With HSE06, we obtain for a complex of substitutional Hf on the La site and substitutional Hf on the La site in hexagonal lanthana (charge +1, spin 1/2, about C1 symmetry, nucleus: La with 7 O at 2.39 to 2.63 Å, 4.01 Å from the atom with the most spin) (remark: this charge is never the stable one; the isotropic part lacks core polarization) a smallest-magnitude principal value of the ¹³⁹La hyperfine tensor of 19.0 MHz, a ¹³⁹La A-tensor principal component (intermediate in magnitude) of 19.9 MHz and an eigenvalue of the ¹³⁹La hyperfine interaction tensor with the largest absolute value of 21.0 MHz.